Calculated properties

1. AcPd2Al (R-3m, rhombohedral): r2SCAN crystal density 8.73 g/cm3, formation energy ΔEcp relative to the most competing phases -16 meV/atom, cohesive energy per atom 4.73 eV atom⁻¹, electronic DOS g(EF) 0.52 per eV per atom